Relaxed structures from a DFT study of an O vacancy near the interface of ZrO2/SiO2 on Si(001)

They can include metastable forms and reference structures, such as a clean host or a free molecule. Learned potentials proposed many of the starting structures, and made any amorphous part.

A periodic cell (H8O259Si244Zr66, charge +2), relaxed in HSE06:
577
Lattice="10.8885 10.8885 0 -10.8885 10.8885 0 1.0815 -0.3679 38.1182" pbc="T T T"
O -8.003 13.601 0.15
O -2.533 8.09 0.19
O 2.884 13.59 0.167
O -2.503 19.017 0.245
Si -1.373 9.223 0.278
Si -6.832 14.73 0.305
Si 4.067 14.706 0.312
Si -1.367 20.182 0.31
Si 1.622 1.726 0.442
Si 2.042 7.023 0.37
Si 2.046 17.942 0.409
Si -3.663 6.967 0.509
Si -6.749 9.389 0.457
Si 4.137 9.358 0.451
Si 1.644 12.578 0.476
Si -1.686 3.558 0.641
Si -3.357 12.68 0.613
Si 7.537 12.666 0.613
Si -3.602 17.875 0.614
Si -1.67 14.445 0.682
Si 0.283 8.112 1.568
Si -8.029 10.941 1.648
Si 0.29 19.038 1.586
Si 3.054 5.446 1.737
Si -2.369 10.881 1.716
Si 2.872 10.908 1.665
Si 5.701 13.646 1.693
Si -5.188 13.671 1.69
Si 3.062 16.331 1.733
Si -2.559 5.374 1.814
Si -5.222 8.186 1.771
Si 5.668 8.189 1.795
Si 8.516 10.903 1.764
Si 0.131 2.757 1.881
Si 0.146 13.624 1.9
Si -2.511 16.265 1.883
Si -1.078 6.774 3.018
Si -9.32 9.534 3.035
Si 1.557 9.506 3.029
Si 4.305 12.246 3.018
Si -6.588 12.266 3.007
Si 1.586 4.151 3.096
Si -6.515 6.788 3.146
Si -3.818 9.561 3.066
Si 7.067 9.567 3.093
Si 1.599 15.034 3.099
Si -1.043 17.685 3.053
Si -1.07 1.293 3.23
Si -3.937 4.097 3.182
Si 4.367 6.785 3.154
Si -1.079 12.153 3.215
Si -3.935 14.989 3.2
Si -7.941 8.18 4.412
Si -2.454 8.153 4.393
Si 2.94 8.173 4.418
Si -5.225 10.908 4.403
Si 5.662 10.907 4.429
Si -7.934 13.622 4.407
Si 2.96 13.614 4.409
Si -2.45 19.046 4.411
Si -2.513 2.704 4.468
Si 0.237 5.477 4.469
Si -10.601 10.83 4.529
Si 0.281 10.813 4.522
Si -2.51 13.577 4.462
Si 0.262 16.366 4.482
Si -5.219 5.456 4.561
Si -5.221 16.346 4.571
Si -1.131 4.084 5.805
Si 4.275 4.073 5.835
Si -3.805 6.826 5.827
Si 1.59 6.833 5.811
Si -6.57 9.536 5.784
Si -1.128 9.481 5.824
Si 4.31 9.531 5.793
Si -3.88 12.241 5.808
Si 1.629 12.245 5.811
Si 7.011 12.249 5.815
Si -9.255 12.255 5.819
Si -1.127 14.968 5.796
Si 4.28 14.96 5.832
Si -3.806 17.716 5.835
Si 1.607 17.728 5.816
Si -1.122 20.383 5.831
Si -2.501 10.874 7.141
Si 8.39 10.881 7.147
Si 0.237 2.72 7.162
Si -2.473 5.442 7.193
Si 2.932 5.463 7.167
Si 0.23 8.147 7.196
Si -5.2 8.183 7.163
Si 5.686 8.182 7.169
Si -7.908 10.898 7.185
Si 2.974 10.896 7.188
Si -5.227 13.607 7.167
Si 0.238 13.604 7.157
Si 5.663 13.611 7.173
Si -2.47 16.325 7.189
Si 2.942 16.351 7.168
Si 0.235 19.039 7.195
Si -1.148 1.357 8.508
Si -3.866 4.078 8.528
Si 1.581 4.108 8.521
Si -6.566 6.804 8.521
Si 4.315 6.803 8.52
Si -9.292 9.524 8.526
Si -3.838 9.539 8.53
Si 1.592 9.522 8.527
Si 7.05 9.542 8.53
Si -1.15 12.242 8.501
Si -3.867 14.963 8.523
Si 1.584 14.995 8.515
Si -1.124 6.8 8.567
Si -6.552 12.259 8.552
Si 4.335 12.26 8.552
Si -1.121 17.688 8.562
Si -2.52 2.703 9.886
Si 2.973 2.776 9.866
Si -5.218 5.441 9.893
Si 0.23 5.435 9.916
Si 5.668 5.438 9.888
Si -7.914 8.175 9.887
Si -2.502 8.171 9.908
Si 2.972 8.174 9.888
Si 8.388 8.171 9.904
Si -5.173 10.904 9.898
Si 0.189 10.861 9.857
Si 5.714 10.906 9.899
Si 11.08 10.862 9.858
Si -2.52 13.588 9.881
Si 2.973 13.666 9.865
Si 0.232 16.323 9.911
Si 1.58 1.374 11.103
Si 1.579 12.262 11.101
Si -1.185 4.082 11.227
Si -3.882 6.813 11.25
Si 1.603 6.815 11.248
Si 7.005 6.812 11.244
Si -6.514 9.529 11.228
Si 4.374 9.529 11.227
Si -1.185 14.969 11.22
Si 1.604 17.703 11.244
Si 4.334 4.099 11.299
Si -1.165 9.534 11.294
Si 9.725 9.533 11.291
Si -3.843 12.241 11.315
Si 7.044 12.243 11.316
Si 4.334 14.989 11.299
Si -7.902 10.969 12.432
Si 2.985 10.97 12.429
Si 0.189 2.649 12.462
Si 0.188 13.538 12.459
Si -2.532 5.463 12.604
Si 2.982 5.51 12.635
Si 0.235 8.168 12.607
Si -2.533 16.349 12.597
Si 2.981 16.399 12.635
Si 0.236 19.055 12.605
Si -5.191 8.175 12.664
Si 5.698 8.173 12.661
Si -2.542 10.845 12.727
Si 8.347 10.844 12.725
Si -5.195 13.613 12.686
Si 5.693 13.614 12.687
Si 1.543 4.04 13.736
Si 1.542 14.928 13.733
Si -9.206 9.6 13.77
Si 1.683 9.602 13.769
Si -3.863 4.124 14.05
Si -1.145 6.817 13.964
Si -6.596 12.201 13.96
Si -1.091 12.211 13.955
Si 4.292 12.201 13.959
Si 9.797 12.21 13.956
Si -3.861 15.011 14.047
Si -1.146 17.703 13.958
Si -6.623 6.918 14.08
Si 4.266 6.917 14.079
Si -3.872 9.477 14.181
Si 7.016 9.476 14.177
Si 2.63 2.515 15.096
Si 0.056 5.176 15.095
Si 2.629 13.404 15.094
Si 0.056 16.065 15.092
Si 0.574 0.182 15.185
Si -2.153 2.971 15.214
Si -7.597 8.774 15.246
Si 3.291 8.774 15.245
Si 0.575 11.072 15.184
Si -2.152 13.86 15.213
Si -5.02 5.765 15.346
Si 5.87 5.763 15.343
Si -5.779 10.399 15.26
Si 5.11 10.399 15.258
Si -2.639 7.845 15.499
Si 8.249 7.844 15.493
O 1.576 1.389 15.634
O 1.576 12.278 15.635
O -1.036 4.081 15.704
O -1.036 14.97 15.704
O -3.814 6.762 15.806
O 7.075 6.761 15.804
H 0.837 5.796 16.189
H 0.837 16.687 16.183
O 3.041 3.329 16.445
O 3.043 14.22 16.44
O 0.326 10.247 16.585
O -2.72 13.104 16.55
O 8.169 13.104 16.551
O 0.327 21.137 16.588
O 2.505 8.654 16.716
H -5.499 10.823 16.662
H 5.392 10.823 16.66
O 2.507 19.544 16.719
O 5.146 5.388 16.758
O 5.142 16.284 16.76
O -1.979 8.107 16.995
O -1.975 18.996 16.987
Si 1.296 9.364 17.552
Si 1.298 20.254 17.555
Si 2.579 3.397 17.987
O -0.851 5.94 18.046
Si -3.022 13.616 18.048
Si 7.865 13.62 18.047
Si 2.579 14.286 17.982
O -4.421 14.423 17.99
O 6.47 14.432 17.985
O -0.851 16.828 18.039
O 1.065 4.007 18.132
O 1.065 14.895 18.126
Si 5.31 4.644 18.167
Si -1.095 7.53 18.233
Si 5.309 15.537 18.167
Si -1.094 18.418 18.226
O 0.344 8.264 18.259
O 0.344 19.151 18.258
O -1.67 3.502 18.541
O -1.671 14.391 18.539
O -8.247 12.809 18.617
O 2.641 12.808 18.609
O 3.819 4.215 18.668
Si -0.392 4.518 18.68
O -8.918 10.267 18.724
O 1.969 10.268 18.719
O 3.818 15.103 18.666
Si -0.392 15.406 18.674
O -3.379 12.392 19.018
O 7.501 12.398 19.016
O -4.976 5.575 19.358
O 5.917 5.573 19.354
Si -8.846 11.654 19.547
Si 2.041 11.656 19.54
O -1.858 7.77 19.681
O -1.861 18.656 19.672
O 0.536 1.249 19.942
O 0.536 12.141 19.936
O -4.25 10.113 20.042
O 6.634 10.116 20.038
O -0.193 4.749 20.265
Si -3.362 11.459 20.314
Si 7.522 11.462 20.31
O -0.191 15.639 20.26
O -1.784 11.136 20.566
O 9.1 11.137 20.557
Si -4.554 5.201 20.872
O -7.979 11.492 20.904
O 2.91 11.494 20.895
Si -4.552 16.09 20.869
Si -0.509 1.028 21.123
Si -0.503 11.919 21.123
O -3.104 4.573 21.179
O -3.102 15.464 21.18
Si -1.713 8.005 21.278
Zr -4.937 8.817 21.335
Zr 5.953 8.818 21.332
Si -1.709 18.893 21.268
O -5.638 15.054 21.518
O 5.251 15.051 21.52
O -4.587 6.664 21.591
O 6.303 6.666 21.585
O -0.564 8.973 21.702
O -3.851 12.133 21.696
O 7.038 12.137 21.693
O -0.555 19.859 21.684
O 3.23 5.778 21.773
O 3.231 16.663 21.775
Zr -1.196 4.481 21.865
Zr -1.191 15.37 21.86
O -0.875 2.414 21.953
O -6.771 8.251 22.021
O 4.119 8.254 22.014
O -0.87 13.305 21.955
O -1.588 6.603 22.142
O -3.078 8.567 22.067
O 7.816 8.567 22.06
O -1.584 17.492 22.136
O 2.81 3.178 22.242
O 2.806 14.065 22.237
Si 3.865 4.382 22.282
O 1.523 7.702 22.259
Si 3.865 15.266 22.282
O 1.522 18.587 22.256
O 0.169 0.301 22.411
O 0.19 11.197 22.407
Si 2.989 7.198 22.483
Si 2.988 18.082 22.486
O -5.509 10.279 22.643
O 5.388 10.277 22.642
Zr -7.798 11.941 22.809
Zr 3.082 11.942 22.8
O 0.354 4.814 23.238
Zr 0.669 9.247 23.21
O 0.358 15.708 23.234
Zr 0.667 20.13 23.204
Zr -3.352 6.633 23.392
O -8.327 9.982 23.37
O 2.569 9.982 23.369
Zr -3.347 17.524 23.38
Zr -4.341 11.768 23.581
Zr 6.548 11.775 23.576
O 4.834 12.827 23.647
O -6.047 12.834 23.651
O 1.572 1.843 23.829
O 1.577 12.734 23.838
O 3.831 4.595 23.942
O 3.831 15.474 23.944
Zr -0.487 1.569 24.019
O -2.073 4.893 24.031
O -4.46 5.025 23.964
Zr -0.482 12.459 24.025
O -2.07 15.779 24.024
O -4.455 15.917 23.956
O -2.505 12.907 24.089
O 8.382 12.913 24.093
Zr 1.817 3.853 24.247
O 3.31 7.209 24.152
O -5.04 7.612 24.166
O 5.857 7.616 24.161
Zr -6.473 9.208 24.206
Zr 4.421 9.211 24.205
Zr 1.815 14.742 24.248
O 3.302 18.089 24.154
Zr -0.504 6.05 24.815
O 0.537 7.858 24.781
O 10.596 10.648 24.841
O -0.281 10.651 24.835
Zr -0.505 16.932 24.814
O 0.533 18.741 24.777
O -2.214 7.459 24.869
O -2.211 18.343 24.865
O -4.688 10.179 24.972
O 6.201 10.186 24.969
Zr 5.001 5.947 25.107
Zr -3.404 14.525 25.132
Zr 7.487 14.531 25.15
Zr 4.991 16.834 25.113
O -7.2 11.226 25.19
O 3.678 11.226 25.198
O 0.068 3.084 25.354
O 0.072 13.982 25.354
O 1.334 5.502 25.558
O -4.348 12.596 25.61
O 6.538 12.601 25.608
O 1.33 16.387 25.56
Zr -6.39 13.105 25.794
Zr 4.493 13.112 25.782
O 2.674 3.039 25.997
O 2.674 13.937 26.004
Zr 2.107 7.335 26.121
O -7.23 8.779 26.116
O 3.678 8.781 26.125
O -5.327 14.922 26.08
O 5.556 14.921 26.088
Zr 2.093 18.217 26.13
O -4.237 6.299 26.474
O 6.654 6.307 26.486
O 3.717 6.036 26.646
O -2.311 9.785 26.625
O 8.572 9.78 26.625
O -1.156 6.02 26.701
O -1.152 16.917 26.707
O 3.704 16.946 26.657
Zr -4.099 10.688 26.835
Zr 6.79 10.699 26.83
Zr -2.626 7.602 26.868
Zr 8.274 7.597 26.862
Zr -0.392 10.448 26.891
Zr 10.491 10.443 26.885
O 1.433 0.792 26.992
O 1.255 9.152 27.002
Zr -7.879 10.487 27.006
Zr 3.004 10.494 27.003
O 1.438 11.699 27.01
O -2.937 14.663 27.043
O 1.242 20.031 27.006
O -2.936 3.77 27.063
Zr 0.898 2.736 27.234
O -0.99 12.373 27.164
O 9.895 12.36 27.186
Zr 0.904 13.645 27.247
O -6.22 11.825 27.461
O 4.678 11.833 27.454
O -4.44 8.881 27.684
O 6.448 8.887 27.695
Zr -4.423 15.811 28.021
Zr 6.46 15.831 28.03
O -0.94 7.955 28.132
O -0.942 18.849 28.135
O 1.858 6.886 28.184
O 1.794 17.744 28.206
O -0.527 3.938 28.333
O 7.231 12.046 28.299
O -3.675 12.054 28.304
O -0.542 14.849 28.336
O 2.206 3.774 28.45
Zr -2.039 13.404 28.517
Zr 8.855 13.405 28.546
O 2.203 14.681 28.462
Zr 3.32 5.481 28.623
O -6.021 14.601 28.636
O 4.859 14.621 28.642
Zr 3.325 16.38 28.645
O -2.899 6.204 28.682
O -2.881 17.077 28.702
Zr -0.97 5.892 28.858
Zr -0.956 16.804 28.871
O -5.728 6.441 28.994
O 5.149 6.445 29
O -8.077 9.653 28.971
O 2.788 9.685 29.002
O -0.292 10.35 29.004
O 10.602 10.333 29.036
Zr 0.8 8.527 29.105
Zr 0.823 19.435 29.102
Zr -5.338 12.769 29.349
Zr 5.558 12.79 29.316
O 0.852 1.859 29.513
Zr -5.154 8.383 29.519
Zr 5.699 8.378 29.486
O 0.84 12.802 29.544
O 7.244 14.324 29.571
O -3.622 14.366 29.559
O -5.545 10.527 29.824
O 5.351 10.54 29.797
O -7.223 12.398 30.039
O 3.67 12.433 30.02
Zr 2.29 2.953 30.325
O 0.123 6.964 30.26
O -1.695 12.75 30.418
Zr 2.293 13.888 30.36
O 0.028 17.977 30.351
O 2.799 5.13 30.526
O -3.551 8.3 30.543
O 9.227 12.749 30.452
O 2.798 16.043 30.535
O 7.282 8.293 30.594
Zr 3.544 10.425 30.643
Zr -7.37 10.358 30.67
Zr -0.06 11.389 30.725
Zr 10.833 11.371 30.735
O -1.458 4.637 30.913
O 0.903 9.371 31.028
O -1.317 15.496 31.001
O 1.083 20.278 31.016
O -6.483 8.511 31.079
O 4.416 8.561 31.089
O 5.827 13.323 31.418
O -5.093 13.447 31.421
Zr -2.987 14.117 31.538
Zr 7.854 14.07 31.576
O 1.886 0.882 31.808
O 0.925 3.669 31.774
O 1.888 11.782 31.773
O 1.093 14.576 31.927
Si -0.438 4.479 32.125
Si -3.225 8.458 32.111
O 3.447 3.459 32.214
Si 7.345 8.37 32.177
O 3.547 14.302 32.206
Si -0.276 15.385 32.218
O -3.848 4.891 32.274
Zr 0.202 7.918 32.288
O 9.699 10.704 32.306
O -3.747 15.835 32.32
Zr 0.522 18.772 32.3
O 2.429 7.17 32.434
O -1.765 7.893 32.362
O -1.06 10.949 32.423
Zr 2.272 5.146 32.55
O 2.444 18.157 32.477
O -3.488 9.976 32.572
O 8.491 7.315 32.699
O 7.255 9.849 32.724
Si 4.819 13.459 32.689
Si -6.118 13.56 32.69
Zr 2.588 16.076 32.665
O 0.238 5.807 32.767
O 7.803 12.495 32.788
O -3.065 12.623 32.797
O 0.373 16.757 32.775
O -4.401 7.591 32.923
O -7.684 9.87 32.9
O 3.082 9.864 32.882
O 6.138 7.406 32.95
O 4.194 11.991 33.027
Zr 3.968 8.117 33.126
Si 8.344 11.031 33.128
Si -2.499 11.156 33.128
O -6.684 12.076 33.054
O 4.738 16.847 33.122
Si 7.351 6.202 33.236
Zr -6.705 8.031 33.157
Si -8.167 11.397 33.176
Si 2.665 11.412 33.161
O -1.165 3.567 33.274
Si -4.504 5.93 33.281
O -1.034 14.552 33.402
O 5.438 14.135 34.033
O -5.524 14.279 34.02
O 0.157 19.634 34.041
O 0.31 8.715 34.088
O 1.909 0.784 34.51
O 2.685 5.231 34.469
O 1.897 11.66 34.514
O 2.481 16.158 34.608
O -3.675 5.865 34.677
O -2.589 11.034 34.749
O 8.339 10.92 34.753
O -3.343 16.731 34.764
Si -0.9 3.419 34.935
O 3.569 7.574 34.964
Si -0.794 14.343 35.04
O 3.574 18.525 34.991
O 0.644 2.904 35.249
O -1.563 7.424 35.416
O 0.704 13.747 35.364
O 3.488 2.538 35.523
O -1.26 4.885 35.482
Si -0.068 8.087 35.527
O 3.531 13.346 35.531
O 8.819 13.354 35.453
O -2.046 13.462 35.509
Si 2.564 6.418 35.574
Si 5.152 13.615 35.577
Si -5.779 13.731 35.552
Si 2.556 17.405 35.636
O -1.499 18.374 35.583
Si -0.061 19.126 35.571
Si 1.967 1.951 35.651
Si -2.387 6.053 35.671
O 1.038 6.921 35.735
O 6.246 12.395 35.684
O -4.652 12.538 35.656
Si 2.004 12.781 35.697
O -1.006 15.813 35.671
Si 7.858 12.086 35.775
Si -3.048 12.203 35.772
O 1.099 18.053 35.84
Si -2.158 16.941 35.864
O 0.03 9.12 36.791
O 5.482 14.619 36.812
O -5.457 14.709 36.814
O -0.012 20.176 36.826
O 1.88 1.263 37.107
O 2.915 5.882 37.054
O 1.935 12.055 37.133
O 2.907 16.813 37.095
O -3.019 6.01 37.156
O 8.187 11.648 37.275
O -2.744 11.72 37.266
O -2.915 16.849 37.275
H -0.137 3.597 37.417
H -5.023 9.594 37.362
H 5.865 9.571 37.361
H -0.091 14.495 37.478
O -6.749 7.889 38.088
O 4.138 7.862 38.065
